DFT results

| Formula | Space group | System | Theory | Remark | Result |
|---|---|---|---|---|---|
| (210)-oriented rocksalt PbSe surface | - | - | DFT-r2SCAN | - | surface energy σ 0.3 J/m² |
| Al2CS | I-42d, #122 | - | r2SCAN+rVV10 | - | density 2.69 g cm⁻³; energy relative to the most stable decomposition products -22 meV atom⁻¹; cohesive energy Ec 5.30 eV/atom |
| BiO2 | C2/c, #15 | - | DFT-r2SCAN | - | modulus of rigidity (G) 46 GPa; tensile modulus 115 GPa |
| (201)-oriented GeY2 surface | Pnma, #62 | - | DFT-r2SCAN | - | surface energy σ 1.1 J/m² |
| Fe3Al4 | I4/mmm | (001) surface | the study of adsorption in BEEF-vdW (on RPBE's structures) | - | standard deviation of the oxygen adsorption energy over the BEEF-vdW ensemble 0.37 eV; standard deviation of the nitrogen adsorption energy over the BEEF-vdW ensemble 0.33 eV; BEEF-vdW ensemble uncertainty in the adsorption energy difference between N and O 0.28 eV |
| LiPdTe | F-43m | (111) surface | RPBE | - | DFT (RPBE) adsorption energy for H* 0.05 eV |
| Sc2GaTe | P63/mmc | - | DFT-r2SCAN | - | density 5.13 g cm⁻³; energy relative to the most stable decomposition products 97 meV atom⁻¹; cohesive energy Ec 4.22 eV/atom; DOS at the Fermi level 0.46 per eV per atom |
| TcZn4Zr5 | P4/mmm, #123 | - | DFT-r2SCAN | - | modulus of rigidity (G) 59 GPa; tensile modulus 152 GPa |
| Bi11O38Sr8Ta | P2, #3 | - | DFT-r2SCAN | - | compression modulus 57 GPa |
| (211)-oriented In2Ru surface | P4/mmm, #123 | - | DFT-r2SCAN | - | surface energy σ 1.3 J/m² |
| CoMoO6Se | P21, #4 | - | r2SCAN+U+rVV10 | - | compression modulus 57 GPa |
| As16Hg7W | P1, #1 | - | r2SCAN+rVV10 | - | density 7.63 g cm⁻³; energy relative to the most stable decomposition products 207 meV atom⁻¹; cohesive energy Ec 2.41 eV/atom; DOS at the Fermi level 0.22 per eV per atom |
| Zr3Fe4Si4 | Immm | - | r2SCAN+rVV10 | - | density 6.29 g cm⁻³; energy relative to the most stable decomposition products 17 meV atom⁻¹; cohesive energy Ec 5.81 eV/atom; DOS at the Fermi level 0.48 per eV per atom |
| Sc4InN3 | P63/mmc | (10-10) surface | DFT-r2SCAN | on (10−10), next to Sc | r²SCAN barrier height ΔE‡ for dissociating adsorbed H2 0.03 eV; r2SCAN transition-state energy for H2 dissociation -0.18 eV |
| BiSc4Se2 | Cmcm, #63 | - | DFT-r2SCAN | - | mean atomic volume 23 Å³/atom |
| TaRu3 | Pm-3m | - | DFT-PBEsol | - | formation enthalpy -0.2 eV/atom |
| Co7MnPd24 | Pm-3m, #221 | - | DFT-r2SCAN | - | formation enthalpy 0.0 eV/atom |
| LaPd2Ga3 | P6/mmm | (11-21) surface | DFT-PBEsol | - | surface energy σ 1.3 J/m² |
| NpNbO4 | C2/c | - | DFT-r2SCAN | - | calculated bandgap 0.8 eV |
| CrHf16N16Sc7 | Fmmm, #69 | no spin | DFT-r2SCAN | - | formation enthalpy -1.5 eV/atom |
| (111)-oriented GdI6KRb2 surface | C2, #5 | - | r2SCAN+rVV10 | perhaps lowered by a distortion | surface energy σ 0.2 J/m² |
| Ag2BeS4Si | I-4, #82 | - | DFT-r2SCAN | - | formation enthalpy -0.7 eV/atom |
| GaAl7P8 | F-43m | - | DFT-HSE06 | - | calculated bandgap 2.3 eV |
| BiGaO3 | Pnma | (010) surface | HSE06, as a correction to r2SCAN+U+rVV10 | about 1.0 eV more on a face of like energy | E_vac − E_VBM (HSE06) 5.84 eV; electron affinity χ of the lowest-energy surface calculated with HSE06 1.82 eV |